First-principles data

Sr2HfNbO6 (space group P4/mmm) was studied in SevenNet-0 (machine-learned potential), where its minimum optical phonon frequency ω_min at the Γ point (imaginary modes negative) equals -117.0 cm^-1.

PbGeSi2O8 (space group Pm) was studied in HSE06, where its theoretical electronic band gap equals 2.20 eV.

Within r²SCAN+rVV10, PbGe2C (space group P3m1) (at 4 GPa) is found to have a cell volume per atom of 18.3 Å³/atom.

Within PET-MAD-S 1.6 (machine-learned potential), Cd3Zn3C2Te2 (space group Cmm2) is found to have an E_form of 0.36 eV per atom.

YScIn2N4 (space group Imma) (ordered, space group Imma, 62% unlike pairs) was studied in SCAN (remark: doubtful: it includes the strain energy of another functional's geometry), where its energy relative to the ordered Cmmm structure equals -0.345 meV/atom.

Within PBEsol, TiVO4 (space group Pc) is found to have an E_form of -2.78 eV per atom.

Within optB88-vdW, FeCo4 (space group C2/m) (+3% axial strain along [100] at fixed cross-section) is found to have a net spin moment of 1.79 Bohr magnetons per atom. Measurements on unstrained Fe0.2Co0.8 (alloy) find a saturation moment per atom of 1.95 μB.

Hf2ZrS6 (space group C2/m) (-3% biaxial strain in the (001) plane) was studied in PBE+D3(BJ), where its theoretical electronic band gap equals 0.49 eV.

RbMg2AsSe (space group I-4m2) (-1.5% biaxial strain in the (001) plane) was studied in PBEsol, where its minimum optical phonon frequency ω_min at the Γ point (imaginary modes negative) equals 25.56 cm^-1.

Within PBE, TaNbVSi6 (space group P2) is found to have a lattice parameter a of 4.714 angstrom, a unit-cell parameter b of 6.526 angstrom, a cell length c of 4.755 angstrom, a ρ of 6.447 g/cm^3, a ⟨dNN⟩ of 2.534 angstrom and a β (conventional cell) of 119.7 deg.

hexagonal GeSb4Te7 (under biaxial strain of +1.2% in the (0001) plane) was studied in rVV10 (remark: without LO-TO splitting), where its highest optical phonon frequency at Γ equals 154 cm^-1.

Within LDA, ScYO3 (space group P3m1) is found to have a theoretical electronic band gap of 3.64 eV. As measured, ScYO3 (phase not stated) has a band gap of 5.8 eV (film, co-sputtered on Ge).

Mg2SnGeO6 (space group Cm) (under biaxial strain of +1.6% in the (100) plane) was studied in MACE-MPA-0 (machine-learned potential), where its cell volume per atom equals 12.4 Å³/atom.

HgZnSe2 (space group P3m1) was studied in LDA, where its cell volume per atom equals 24.6 Å³/atom.

Ti8C5 (space group R-3m) (under biaxial strain of +1% in the (11-20) plane) was studied in PBEsol, where its lattice parameter a equals 6.113 angstrom, its cell length c equals 14.88 angstrom, its ρ equals 4.618 g/cm^3, its ⟨dNN⟩ equals 2.100 angstrom, its min. C–1NN distance equals 2.088 angstrom and its maximum distance from C to its first-shell neighbors equals 2.170 angstrom. As measured, unstrained Ti8C5 (trigonal ordered, R-3m) has a = 6.115, c = 14.9 Å.

HfZr3TiN5 (space group Cm) was studied in r2SCAN, where its cell volume per atom equals 11.5 Å³/atom.

MgCdZn2S4 (space group P3m1) was studied in MACE-MPA-0 (machine-learned potential), where its E_form equals -0.90 eV per atom.

Within rSCAN, ordered W0.5Mo0.5N (space group P6_3/mmc) (under biaxial strain of +0.8% in the (0001) plane) is found to have a D(E) averaged from about 0.2 eV below to about 0.2 eV above EF of 0.342 states/eV per atom.

ordered GeS0.5Se0.5 (space group P4/mmm) was studied in PET-OMat-S (machine-learned potential), where its minimum optical phonon frequency ω_min at the Γ point (imaginary modes negative) equals -140.8 cm^-1.

A 2D slab of SnSb2S2Te2 (isotropic in-plane strain of +0.5%) was studied in revPBE, where its strain-induced change in total energy equals 0.243 meV/atom and its mean in-plane 2D stress (positive = tensile) equals 0.425 N/m.

Within PET-OMAD-S (machine-learned potential), TaSbO5 (space group Cmmm) is found to have a cell volume per atom of 18.6 Å³/atom.

BaY2MnO5 (space group Immm) was studied in PBE, where its net spin moment equals 0.46 Bohr magnetons per atom.

InScAsCl (space group R3m) (at 8 GPa) was studied in rev-vdW-DF2 (remark: doubtful), where its directionally averaged hole effective mass (harmonic mean) equals 0.683 m_0.

Within r2SCAN, AgFeSiO4 (space group Pnma) is found to have a largest atomic spin magnetic moment of 4.110 μ_B.